DFT results

With r2SCAN+rVV10, we obtain for Cs2NbI4F2 (I4/mmm) a field gradient Vzz (F) of 0.46 ×10²¹ V/m² and a field gradient's asymmetry (F) of 0.00.

Calculations on ScTiGe (I4/mmm, No. 139) with r2SCAN yield a field gradient Vzz (Sc) of -1.79 ×10²¹ V/m², a field gradient's asymmetry (Sc) of 0.00, a quadrupole coupling size (Sc) of 9.53 MHz, a highest NQR line (Sc) of 2.04 MHz, a field gradient Vzz (Ti) of 0.76 ×10²¹ V/m² and a field gradient's asymmetry (Ti) of 0.61.

With r2SCAN, we obtain for Ca2Cu3Ga6 (P-62m) a field gradient Vzz (Cu) of -1.56 ×10²¹ V/m², a field gradient's asymmetry (Cu) of 0.13, a quadrupole coupling size (Cu) of 8.30 MHz and a highest NQR line (Cu) of 4.16 MHz.

With r2SCAN, we obtain for MgCo6Ge6 (P6/mmm, No. 191) a field gradient Vzz (Mg) of -1.10 ×10²¹ V/m², a field gradient's asymmetry (Mg) of 0.00, a quadrupole coupling size (Mg) of 5.27 MHz, a highest NQR line (Mg) of 1.58 MHz, a field gradient Vzz (Co) of -2.51 ×10²¹ V/m² and a field gradient's asymmetry (Co) of 0.63.